Calculated properties

According to GGA-PBEsol, SnO2 in P21/c (remark: doubtful) has a mean electronic relative permittivity of 4.979 and a long-wavelength refractive index (mean over directions) of 2.232. Experiment gives SnO2 (rutile, P42/mnm) an electronic permittivity of 4 (directional average) and a refractive index of 1.9968 (tetragonal).

At the AK13 level, trigonal InYAl2N4 in P3m1 (+3% biaxial strain in the (0001) plane) shows a mean electronic relative permittivity of 5.327 and a long-wavelength refractive index (mean over directions) of 2.308.

According to r²SCAN, tetragonal Pb5CdSe3S3 in P4/mmm (remark: doubtful) has a mean electronic relative permittivity of 14.45 and a long-wavelength refractive index (mean over directions) of 3.802.

According to GGA-PBEsol, trigonal SrPbMgH6 in P3m1 has a mean electronic relative permittivity of 8.101, a long-wavelength refractive index (mean over directions) of 2.846 and a birefringence (extraordinary less ordinary index) of 0.044.

At the HLE16 level, ZnSb2O6 in C2/m (remark: doubtful) shows a mean electronic relative permittivity of 4.056 and a long-wavelength refractive index (mean over directions) of 2.014.

According to r²SCAN+D4, C8O4Te2 in Pnnm (remark: doubtful) has a mean electronic relative permittivity of 4.102 and a long-wavelength refractive index (mean over directions) of 2.025.

At the GGA-PBEsol level, tetragonal ordered Rb1.5Na0.5S in P-4m2 shows a mean electronic relative permittivity of 3.399, a long-wavelength refractive index (mean over directions) of 1.844 and a lowest optical phonon at the zone centre (negative if imaginary) of 44.35 cm⁻¹.

At the GGA-PBEsol level, tetragonal SrAg2S2 in I4/mmm (remark: doubtful) shows a mean electronic relative permittivity of 9.032 and a long-wavelength refractive index (mean over directions) of 3.005.